clean hexagonal La2O3(0001) slab, ordered monolayer of the sulfonic acid C18H38O3S (R-SO3H → RSO3* + H*, R = octadecyl, H* on a surface anion), surface density 4.99 molecules per nm², 2 in each cell
functional: rev-vdW-DF2
remark: not checked against measurements; includes a rearrangement of the surface
reaction energy per molecule (from the uncoated surface and the gas, negative if favourable): -3.04 eV
reaction energy per area (from the uncoated surface and the gas, negative if favourable): -15.2 eV/nm²

gaseous Al(Me-amd)(C2H5)2, 10 Pa in 100 Pa of N2, Me-amd: N,N'-dimethylacetamidinate
functional: unimolecular rate theory on CCSD(T)//PBE0-D3(BJ)
remark: the same calculation in ωB97M-V missed its lab check on main-group rates
log10 of the total one-step unimolecular decomposition rate in s⁻¹ (400 °C): -2.9

α-Al2O3 in R-3c, Ga on Al's site next to a vacancy of O, charge +1, spin 1/2, about C1 symmetry, nucleus: O with 4 Al at 1.88 to 1.96 Å, 3.13 Å from the atom with the most spin
functional: PBEsol on HSE06 geometries
remark: this charge is never the stable one
isotropic ¹⁷O hyperfine coupling a: -17.5 MHz
axial ¹⁷O hyperfine coupling b (A∥ = a + 2b): -4.23 MHz
quadrupole coupling eQVzz/h of ¹⁷O: 2.55 MHz
net spin on the atom (in its Voronoi cell): 0.035 electrons

an O vacancy holding one H in amorphous In-Y oxide (In:Y = 5:1)
functional: hybrid DFT (HSE06)
remark: a learned potential made the glass; not checked against measurements; leaves out levels buried in the valence band; some of its traps are shallow in r2SCAN, and may ionise in a larger cell
standard deviation over sites of the filled Kohn-Sham defect level (charge -1): 0.28 eV

near-interfacial oxygen vacancy in the SiO2/Si(110) system, 0.1 Å into the Si from interface 1, total charge 0, reaction: Si-Si + H2 → Si-H + H-Si
functional: RPBE
remark: one path at one site in one model; not checked against measurements
energy of the initial state relative to the neutral site alone and H2 in the gas: 0.34 eV
energy of the transition state relative to the neutral site alone and H2 in the gas: 2.54 eV
energy of the final state relative to the neutral site alone and H2 in the gas: 0.24 eV

Mo3Al in Pm-3n, Be-on-Mo substitution, element-rich limits at μi = μi(pure element) or where a vacancy formation energy reaches zero, other compounds neglected
functional: optB86b-vdW on r2SCAN geometries
remark: not checked against measurements
solution energy (Mo-rich, Be from bulk Be): 1.67 eV
solution energy (Al-rich, Be from bulk Be): 1.36 eV

C2H5 adsorbed on Mo(110) precovered with 2.3 (Cp) per nm², 1.75 nm² cell
functional: RPBE//rev-vdW-DF2
remark: the same calculation in rev-vdW-DF2 missed its lab check on clean surfaces
formation energy (against CH4(g) and H2(g)): 1.74 eV

W(110) (clean surface), ordered monolayer of the carboxylic acid C13H26O2 (R-COOH → RCOO* + ½ H2, R = dodecyl), surface density 4.72 molecules per nm², 1 in each cell
functional: rev-vdW-DF2
remark: a carboxylate has bent over, and binds through its carbon too
mean number of bonds to the surface: 6 per molecule
mean bond length from the molecule's C to the surface's W: 2.47 Å

amorphous SiO2 surface with 4.1 OH groups per square nanometer, reaction O-H* + O-Al(OMe)2* → (O)2Al(OMe)* + MeOH (later ligand exchange; following O-H* + Al(OMe)3 → O-Al(OMe)2* + MeOH; the grafted Al is bonded to one O and one OH of the surface), cell area 1.45 nm²
functional: HSE06-D3(BJ)//r2SCAN+rVV10
remark: one patch of a glass that a learned potential made
theoretical gap of the thin slab with its surface states (before the step): 5.77 eV
highest occupied level of the slab (before the step, relative to vacuum): -7.46 eV
lowest unoccupied level of the slab (before the step, relative to vacuum): -1.69 eV
theoretical gap of the thin slab with its surface states (at the transition state): 5.88 eV
theoretical gap of the thin slab with its surface states (after the step, with any gaseous product gone): 6.54 eV
highest occupied level of the slab (after the step, with any gaseous product gone, relative to vacuum): -8.29 eV

4H-SiC in P63mc, Mg–Mg defect pair (Mg_Si–Mg_Si), 4H polytype, charge +1, spin 5/2, on the hexagonal site of Si and the quasi-cubic site of Si, about Cs symmetry, nucleus: Mg with 4 C at 2.08 to 2.13 Å, part of the defect, 2.08 Å from the atom with the most spin, mean of 2 alike
functional: PBEsol on HSE06 geometries
remark: not a gapped ground state in this method
quadrupole coupling eQVzz/h of ²⁵Mg: -4.33 MHz
net spin on the atom (in its Voronoi cell): 0.121 electrons

uncoated NiAl(110) substrate, ordered monolayer of the thiol C8H18S (R-SH → RS* + ½ H2, R = octyl), surface density 4.33 molecules per nm², 1 in each cell
functional: rev-vdW-DF2
remark: this kind of calculation missed its lab check
monolayer thickness (from the uncoated surface's top atom to the molecules', not counting H): 9.1 Å

diamond cubic Si in Fd-3m, interstitial Be, charge +1, spin 1/2, about D3d symmetry, nucleus: Si with 4 Si at 2.35 to 2.36 Å, 5.24 Å from the atom with the most spin, mean of 12 alike
functional: DD-PBE0 on HSE06 geometries
remark: the isotropic part lacks core polarization
isotropic ²⁹Si hyperfine coupling a: -4.12 MHz
axial ²⁹Si hyperfine coupling b (A∥ = a + 2b): -0.62 MHz